compound, symmetry, system, functional, remark, result
monoclinic Rb2TeO2F4, "C2/m, monoclinic", "(110)-oriented surface, 5.2 Å thin film", PBEsol, -, surface energy 0.18 J/m2
rhombohedral MoW2Ta2, "R-3m, rhombohedral", "(0001)-oriented surface, 13.7 Å thin film", HSE06, -, theoretical band gap 0.00 eV
D03 GaFe3, -, "point defect Ni_Ga, 1 in every 8 substituted", PBEsol, -, density of states within about 0.4 eV of the Fermi level 1.029 states/eV per atom; spin polarisation near the Fermi level -29.97 %; net spin moment of the cell 49.7 μB; largest spin moment on one atom 2.398 μB
Y2ZrPd9, P4/mmm, "Pt substituting for Pd (site 4 of 4), 1 in 18", HSE06, doubtful: it includes the strain energy of another functional's geometry, substitution energy -0.27 eV
tetragonal RhSrGe2Si, "I4mm, tetragonal", "point defect V_Si⁰, supercell size: 45 atoms", r²SCAN, -, mean outward shift of the defect site's first shell of neighbours 0.207 Å; largest shift of a host atom 0.207 Å
tetragonal NiRu2Sc3, "P4/mmm, tetragonal", "point defect Zn_Ni, 1 in every 4 substituted", HISS, -, density of states within about 0.4 eV of the Fermi level 0.359 states/eV per atom
monoclinic MoW3SSe7, "Pm, monoclinic", "point defect V_W⁰ (site 2 of 3), relative to the pure elements, supercell of 24 atoms", vdW-DF-cx, doubtful: it includes the strain energy of another functional's geometry, formation energy 4.73 eV
tetragonal SrTe3, "P-42_1m, tetragonal", -, PBEsol, -, mean electron effective mass 0.18 m_e
monoclinic AgYS2, "C2, monoclinic", "(100)-oriented surface, 16.6 Å thin film", r2SCAN+D3(BJ)-ATM, -, ionization energy 6.24 eV
trigonal Sn4NbS6Se4, "P3m1, trigonal", "point defect P_Se (site 3 of 4), 1 in every 12 substituted", HISS, -, density of states within about 0.4 eV of the Fermi level 0.191 states/eV per atom
tetragonal Pb8Te, "I4/mmm, tetragonal", "(001)-oriented surface, 7.5 Å thin film", HSE06, doubtful, density of states within about 0.2 eV of the Fermi level 0.622 states/eV per atom
La3Cu8Zn, P3m1, "neutral Zn-on-Cu antisite (next to 6 Cu, 5 La and 1 Zn), 36-atom cell, from the pure elements", PET-OMat-S (machine-learned potential), -, formation energy -0.31 eV